Task: estimate the SevenNet-0 (machine-learned potential) result for Mn$_2$AlSb (manganese aluminum antimonide) [P2$_1$].
Answer: volume per atom 15.0 Å³ per atom